Computed values

Compound	Space group	Method	Remark	Result
monoclinic Cu2Ti3O8	C2/m, #12	hybrid DFT (HSE06)	not the ground state	calculated largest eigenvalue gap in the neighborhood of the Fermi level 3.127 eV; calculated highest occupied to lowest unoccupied eigenvalue gap 3.127 eV; maximum spin magnetic moment on a single atom 0.769 μ_B
rhombohedral AcIrH6	R-3m, #166	hybrid DFT (HSE06)	-	calculated largest eigenvalue gap in the neighborhood of the Fermi level 4.018 eV; calculated highest occupied to lowest unoccupied eigenvalue gap 4.018 eV